Calculated properties

GdAuCd [P-62m] | r2SCAN | modulus of rigidity (G) 31 GPa | elastic modulus (E) 83 GPa